Calculations on the recoil ejection of GeH2 from the surface of (2×1)-reconstructed Si0.5Ge0.5(100) surface with one H bonded to each dimer atom and 2.4 HF per nm² added afterward (kick along the outward normal to the group GeH2 as a whole, which has 1 Ge-Si and 1 Ge-Ge bonds to the surface and whose Ge lies 2.98 Å below the highest atom, 1.22 nm² cell at 0 K, one trajectory after a recoil of 5.64 eV) with r2SCAN molecular dynamics yield a magnetic moment within the GeH2's atomic spheres (at 323.8 fs) of 0.00 μB.